{"formula": "Sb3Se4", "sg": "C2/m, monoclinic", "case": "(20-1) surface, top layer Se, then Sb, Se and Sb", "xc": "r2SCAN+rVV10", "surface energy [J/m2]": 0.27}
{"formula": "orthorhombic Bi2Se3", "case": "(100) surface, top layer Se, then Bi", "xc": "r2SCAN+rVV10", "surface energy [J/m2]": 0.26}
{"formula": "AgAsF7", "sg": "Pnma, orthorhombic", "case": "(001) surface, top layer 2 F (out of AsF2), then F, As (out of AsF2) and F", "xc": "r2SCAN meta-GGA", "surface energy [J/m2]": 0.29}
{"formula": "VTa2C2", "sg": "C2/m, monoclinic", "case": "(20-1) surface, top layer Ta2C2, then V", "xc": "r2SCAN meta-GGA", "surface energy [J/m2]": 2.18}
{"formula": "GaCo4", "sg": "I4/m, tetragonal", "case": "(110) surface, top layer a half layer of Ga, then Co", "xc": "r2SCAN meta-GGA", "surface energy [J/m2]": 2.16}
{"formula": "CsPO2S", "sg": "P-1", "case": "(100) surface, ending in O over CsS", "xc": "r2SCAN+rVV10", "surface energy [J/m2]": 0.23}
{"formula": "Co3Ni2O8", "sg": "C2/m, monoclinic", "case": "(110) surface, top layer O, then O and Ni", "xc": "r2SCAN meta-GGA", "surface energy [J/m2]": 1.39}
{"formula": "LaRh5Si2", "sg": "Immm", "case": "(011) surface, ending in half a plane of La over Rh", "xc": "r2SCAN meta-GGA", "surface energy [J/m2]": 1.95}